Calculated properties

- BaMg₄La (F-43m, #216): PBEsol+SOC density of states within about 0.2 eV of the Fermi level 0.917 states/eV per atom
- rhombohedral Bi, under +1.5% shear between [0001] and [11-20]: PBE (remark: doubtful: the average over energy may be far from the value at the Fermi level itself, and can even change the other way) density of states within about 0.2 eV of the Fermi level 0.081 states/eV per atom